crystal, space group, functional, E_f [eV/atom]
ZrGeO4, P4/nbm, DFT-r2SCAN, -2.76